crystal; symmetry; system; theory; remark; result
famatinite-type Cu₃SbSe₄; -; Pt_Sb center, 1 in 4; DFT-PBEsol; -; substitution energy 0.5 eV
WCrB2; I41md; (110) surface, 6.4 Å film; HISS; -; theoretical band gap 0.0 eV
Ti2AlC MAX phase; P63/mmc; Ge substituting for C, 1 in 8; DFT (r2SCAN); -; substitution energy 4.2 eV
Cr₂GdSi₂; I4/mmm; (100)-oriented surface, 7.6 Å film; DFT (r2SCAN); -; "density of states within about 0.2 eV of the Fermi level 0.695 states/eV per atom; spin polarisation near the Fermi level 30.78 %; largest spin moment on one atom 6.982 μB"
Nb5Mo4Ru; P4/mmm; (110) surface, 9.0 Å film; PET-MAD-S 1.6 (machine-learned potential); -; surface energy 2.6 J/m²
Ca₂SF₂; P-3m1; -; hybrid DFT (HSE06); -; theoretical smallest direct gap 4.792 eV
Al₅Ni₂PtCo₂; P4/mmm; -; DFT-PBEsol; -; density of states within about 0.2 eV of the Fermi level 0.454 states/eV per atom
CuAuRb₂Te₂; -; (100)-oriented slab, about 8 Å thick (on the ordered crystal's own axes), with Cs for the outermost Rb; DFT-PBEsol; -; electron affinity 1.9 eV
RhAsTe; P213; (001) surface, 6.2 Å film; DFT (r2SCAN); -; ionization energy 5.0 eV
Y₂SrF₈; C2; (001)-oriented surface, 5.1 Å film; DFT (LDA); -; theoretical smallest direct gap 6.620 eV
AlBa₂Te₄; P2₁/m; Br_Te center (site 1 of 3), 1 in 16; DFT-PBEsol; doubtful; substitution energy -0.8 eV
cubic potassium hexahydridosilicate; Fm-3m; -; DD-RSH-CAM; -; "theoretical widest gap near the Fermi level 4.523 eV; theoretical gap between filled and empty levels 4.523 eV"
Cu3Au-type PtMn₃; -; Sn_Pt center, 25% Sn; WC; -; "density of states within about 0.4 eV of the Fermi level 1.126 states/eV per atom; spin polarisation near the Fermi level -28.41 %; net spin moment of the cell 43.62 μB; largest spin moment on one atom 3.519 μB"
Co2CuAl3; P4/mmm; (110) surface, 10.0 Å film; WC; -; magnetic moment 0.1 μB per atom
Sn₈Cu₇Au; P2/m; As_Sn center (site 3 of 3), 1 in 16; DFT-PBEsol; -; substitution energy 0.4 eV
SnCu₃; P6₃/mmc; (11-20)-oriented surface, 13.7 Å film; hybrid DFT (HSE06); -; work function 4.4 eV
GaCu₃Ca₂; P6₃/mmc; (10-10)-oriented surface, 9.2 Å film; r2SCAN+D3(BJ); doubtful: it includes the strain energy of another functional's geometry; surface energy 1.0 J/m²
Mo₄W₃Nb₂; P-3m1; (0001)-oriented surface, 16.6 Å film; DFT-PBEsol; -; surface energy 3.6 J/m²
Ni₆TaHf; P-6m2; Pt_Ni center (site 1 of 2), 1 in 18; hybrid DFT (HSE06); -; substitution energy -1.0 eV
KPtO6I; P312; -; DFT (r2SCAN); doubtful; hole mass (harmonic mean over directions) 8.480 m_e
monostrontium ruthenate; C222₁; neutral V_Sr center (5-fold site), 40-atom cell; hybrid DFT (HSE06); -; density of states within about 0.4 eV of the Fermi level 0.323 states/eV per atom
Mo₂TaSi₂C₅; P3m1; -; DFT (r2SCAN); -; density of states within about 0.4 eV of the Fermi level 0.473 states/eV per atom
Mg₂Ba₃; P4/mmm; (110)-oriented surface, 9.1 Å film; MS-PBEl; doubtful: it includes the strain energy of another functional's geometry; surface energy 0.4 J/m²
AgAuMg₂; Fm-3m; (110)-oriented surface, 13.9 Å film; DFT (r2SCAN); -; "mean distance to the nearest neighbour 2.803 Å; distance between the film's outermost nuclei 11.71 Å; shortest distance between two atoms 2.731 Å"